First-principles data

- gaseous GaMe(NMe3)⁺, doublet, cation of: methyl(trimethylamine)gallium: ωB97X-D3(BJ) centre-to-ligand Ga–C distance 1.980 angstrom, gallium–nitrogen distance 2.090 angstrom, C-Ga-N bond angle 111 °